DFT results

compound & system & theory & remark & result \\
\hline
fluorinated m-HfO₂(-111) at a coverage of 18.3 F atoms nm⁻² & O atom (bonded to C; one of 5 alike) of intact adsorbed W(CO)6, coverage = 0.76/nm2 & r2SCAN on r2SCAN+rVV10 geometries & the surface is metastable, as it has a lower form; a bond of the surface opens & Bader charge on O in the ground state -1.13 e; Bader charge of O with the core hole (hole charge included) -0.67 e; screening electrons gained by the adsorbate with the core hole (Bader count, which overstates charge transfer) 0.05; peak-to-peak variation of the initial-state oxygen 1s shift among like atoms 0.42 eV \\
clean h-La₂O₃(0001) surface & surface O atom (bonded to O and 4 La; 2.2 Å below the adsorbate-free surface's top heavy atom) beside reacted ClF3 (split into ClF (on La) and 2 × F (on La)), coverage = 0.83/nm2 & r2SCAN on r2SCAN+rVV10 geometries & other products may be lower; a little less sure, as it converged slowly & Bader charge of O with the core hole (hole charge included) -0.44 e \\